Simulation summary

formula	space group	theory	shear modulus G [GPa]	E-modulus [GPa]
LiSr$_{2}$Ge$_{3}$	Fddd	r2SCAN+rVV10	36	85
TbThSe$_{2}$	R$\bar{3}$m	GGA-PBEsol	36	97